Simulation summary

Si₃C (P4̄m2, No. 115); DFT (r2SCAN); density of states within about 0.4 eV of the Fermi energy: 0.089 states/eV per atom
Ga3Al2P4As (Cm); MACE-MPA-0 (machine-learned potential); θD from elastic constants: 411.9 K